Calculated properties

compound, case, method, F-H distance at the transition state (a bond that the reaction forms) [Å], Si-H distance at the transition state (a bond that the reaction breaks) [Å], Si-F distance at the transition state (a bond that the reaction breaks) [Å]
silicon (001)-2x1 passivated with hydrogen except at the sites involved, "reaction F* + H* → HF(g) (recombinative desorption) at facing atoms of two dimer rows (Si-F and Si-H), 2.36 nm² cell", r²SCAN+rVV10, 1.04, 2.15, 2.26